{"formula": "Co2Pt4AuCu", "sg": "P4mm", "case": "under biaxial strain of -1.5% in the (110) plane", "xc": "r2SCAN", "net magnetic moment μ [Bohr magnetons per atom]": 0.67}
{"formula": "Li2ScMnSe4", "sg": "P2/m", "xc": "AM05", "net magnetic moment μ [Bohr magnetons per atom]": 0.50}
{"formula": "C4H12Br4FeP", "sg": "F-43m", "case": "under biaxial strain of +1% in the (001) plane", "xc": "r²SCAN+D3(BJ)", "net magnetic moment μ [Bohr magnetons per atom]": 0.23}
{"formula": "PuGa", "sg": "R-3m", "xc": "HSE06", "remark": "not the ground state", "net magnetic moment μ [Bohr magnetons per atom]": 2.39}
{"formula": "Au6Mn5", "sg": "Immm", "xc": "PBEsol", "net magnetic moment μ [Bohr magnetons per atom]": 0.37}
{"formula": "Y2MnNi4As3", "sg": "P-4m2", "xc": "mBEEF", "net magnetic moment μ [Bohr magnetons per atom]": 0.42}
{"formula": "CrAg4", "sg": "P-1", "case": "on the lattice of CrPt4", "xc": "PBEsol", "net magnetic moment μ [Bohr magnetons per atom]": 0.00}
{"formula": "WFeIr2", "sg": "P4/mmm", "case": "on the lattice of NbFeIr2", "xc": "HSE06", "net magnetic moment μ [Bohr magnetons per atom]": 0.55}
{"formula": "C10H8Cl2CuI2N2", "sg": "P-1", "xc": "HSE06+D3(BJ)", "net magnetic moment μ [Bohr magnetons per atom]": 0.04}
{"formula": "U2CoPtGa", "sg": "Pmc2_1", "xc": "LDA", "net magnetic moment μ [Bohr magnetons per atom]": 0.00}
{"formula": "BaVNiAs2", "sg": "I-4m2", "case": "moments aligned in the same direction", "xc": "PBEsol", "net magnetic moment μ [Bohr magnetons per atom]": 0.20}
{"formula": "WIr2Co", "sg": "Ama2", "xc": "SCAN", "net magnetic moment μ [Bohr magnetons per atom]": 0.30}
{"formula": "Co5Ni", "sg": "Cmmm", "case": "+1.6% uniaxial strain along [100]", "xc": "WC", "net magnetic moment μ [Bohr magnetons per atom]": 1.47}
{"formula": "Ni4Pt3", "sg": "Imm2", "xc": "r2SCAN", "net magnetic moment μ [Bohr magnetons per atom]": 0.61}
{"formula": "Zr2CrWTa4C8", "sg": "P-1", "case": "-3% biaxial strain in the (001) plane", "xc": "PBEsol", "net magnetic moment μ [Bohr magnetons per atom]": 0.09}
{"formula": "CrCoPt6", "sg": "P4mm", "case": "+2% biaxial strain in the (001) plane", "xc": "BEEF-vdW", "net magnetic moment μ [Bohr magnetons per atom]": 0.00}
{"formula": "TaCoNiGa", "sg": "P42/mmc", "xc": "HSE12s", "remark": "doubtful", "net magnetic moment μ [Bohr magnetons per atom]": 0.51}
{"formula": "Fe5Ge2", "sg": "Ibam", "case": "under biaxial strain of +1% in the (001) plane", "xc": "r2SCAN", "remark": "doubtful: it relaxed to a cell whose proportions differ from the given one's by over 8%", "net magnetic moment μ [Bohr magnetons per atom]": 1.85}
{"formula": "Fe9Co2Ni", "sg": "P4/mmm", "xc": "r2SCAN", "net magnetic moment μ [Bohr magnetons per atom]": 2.42}
{"formula": "Mn2Ir3Ge", "sg": "P-3m1", "case": "at 6 gigapascals", "xc": "rVV10", "net magnetic moment μ [Bohr magnetons per atom]": 1.50}
{"formula": "Co2Pd6Ni", "sg": "Fmmm", "case": "under biaxial strain of +1.5% in the (001) plane", "xc": "GAM", "net magnetic moment μ [Bohr magnetons per atom]": 0.78}
{"formula": "CuMn2Se4", "sg": "Fd-3m", "case": "moments aligned in the same direction", "xc": "OFR2", "net magnetic moment μ [Bohr magnetons per atom]": 0.84}
{"formula": "UFeSn", "sg": "P-62m", "xc": "PBEsol+SOC", "remark": "doubtful", "net magnetic moment μ [Bohr magnetons per atom]": 0.00}
{"formula": "Mn2RuGaN", "sg": "P4/mmm", "xc": "PBEsol", "net magnetic moment μ [Bohr magnetons per atom]": 0.50}